Calculated properties

W(CH3)6(g) + 2 SiH2I2(g) → WSi2(s) + 6 CH3(g) + 4 HI(g)
functional: CCSD(T) with measured sublimation enthalpies and rev-vdW-DF2's formation energy of the solid
reaction enthalpy at 298 K: 7.30 eV

C-type Y2O3, hafnium–vacancy defect pair (Hf_{Y}–V_{O}), charge 0, spin 1/2, on the Y site with 6 O at a mean 2.28 Å, about C1 symmetry, nucleus: O with 4 Y at 2.23 to 2.26 Å, 2.24 Å from the atom with the most spin
functional: r2SCAN on HSE06 geometries
remark: in a test radical the isotropic part was over 25% off the all-electron value
isotropic ¹⁷O hyperfine coupling a: -9.50 MHz
axial ¹⁷O hyperfine coupling b (A∥ = a + 2b): -2.30 MHz

c-In2O3, zinc–vacancy defect pair (Zn_{In}–V_{In}), on the In site with 6 O neighbours at a mean 2.18 Å and the In site with 6 O neighbours at a mean 2.19 Å, net spin 2 μB at charge 0 and 1 μB at charge -1
functional: HSE06
remark: such values missed their lab check
relaxation energy (charge 0, from the geometry of charge -1): 1.36 eV
Huang Rhys factor (charge 0, from the geometry of charge -1): 50
effective phonon energy (charge 0, along the 0/-1 configuration coordinate): 24 meV
effective phonon energy (charge -1, along the 0/-1 configuration coordinate): 29 meV

S/Mo(110) at a coverage of 4.8 atoms/nm², recoil ejection of MoS from the surface, kick along the outward normal to the group MoS as a whole with ligands that it shared with its neighbours, which has 10 Mo-Mo, 1 Mo-S and 2 S-Mo bonds to the surface and whose Mo lies 1.74 Å below the highest atom, 0.84 nm² cell at 0 K
functional: r2SCAN molecular dynamics
remark: not checked against measurements
outward kinetic energy left to the MoS once it has escaped (estimated after a recoil of 11.47 eV): 0.56 eV
outward kinetic energy left to the MoS once it has escaped (estimated after a recoil of 14.57 eV): 3.75 eV